Simulation summary

Crystal & System & Method & Remark & Ti 2p3/2 BE (vs. E_vac of the adsorbate-free surface, one-point calibration to experiment) [eV] \\
\hline
hydroxylated anatase TiO2(001), with 4.7 terminal OH per nm² & Ti atom (in C7H11NTi; bonded to N and 5 C, and to 2 O of the surface) of the adsorbed product of the step O-H* + O-Ti(C5H5)(NMe2)2* → (O)2Ti(C5H5)(NMe2)* + HNMe2 (earlier: TiCp(NMe2)3 binds at O-H and loses NMe2 as HNMe2), coverage 0.78 per nm² & HSE06 ΔSCF on r²SCAN+rVV10 geometries & its lab check passed, but had no case like this; the real surface's full reconstruction is left out; its calibration, in a metal, may not carry over; the product may have lower forms; less sure for a transition metal in a compound & 461.88 \\